Computed values

We ran r2SCAN on cubic InPd$_4$Sr [F-43m] and found that its average DOS within approximately ±0.2 eV of the Fermi level is 0.412 states/eV per atom, its isotropically averaged Drude plasma energy is 3.908 eV and its ρ$_{0λ}$ averaged over transport directions is 16.73 10⁻¹⁶ Ω m².
When tetragonal Pt$_6$YSb [P4/mmm] is calculated with r2SCAN, the average DOS within approximately ±0.2 eV of the Fermi level is 0.373 states/eV per atom.
We ran r2SCAN+SOC on In3SbS2 [Immm] (at 0.5 GPa) and found that its average DOS within approximately ±0.2 eV of the Fermi level is 0.240 states/eV per atom.
We ran WC on trigonal Al$_3$CuNiCo [P3m1] (+1.6% (11-20) biaxial strain) and found that its average DOS within approximately ±0.2 eV of the Fermi level is 0.416 states/eV per atom.
We ran PBEsol on orthorhombic Mo$_2$NbSi$_6$ [C222] and found that its average DOS within approximately ±0.2 eV of the Fermi level is 0.281 states/eV per atom, its polycrystalline shear modulus in the Voigt-Reuss-Hill approximation is 160.1 GPa, its VRH Young's modulus is 382.6 GPa, its Poisson's ratio (Voigt–Reuss–Hill average) is 0.195, its polycrystalline longitudinal sound velocity is 8.284 km s⁻¹ and its transverse elastic wave velocity in the polycrystal is 5.101 km s⁻¹.
We ran SCAN+rVV10 on orthorhombic Sn$_2$GePb$_5$ [Cmm2] and found that its average DOS within approximately ±0.2 eV of the Fermi level is 0.192 states/eV per atom.
We ran OFR2 on orthorhombic Mo$_6$B$_3$C [Amm2] (-0.5% (001) biaxial strain) and found that its average DOS within approximately ±0.2 eV of the Fermi level is 0.511 states/eV per atom, its E$_{strain}$ is 0.746 meV atom⁻¹ and its mean in-plane stress σ$_∥$ (positive = tensile) is -2.046 GPa.
When tetragonal CuPtCo [P4/nmm] is calculated with r2SCAN-L, the average DOS within approximately ±0.2 eV of the Fermi level is 0.761 states/eV per atom, the spin polarisation near the Fermi level is -54.07 % and the maximum local spin moment is 1.894 Bohr magnetons.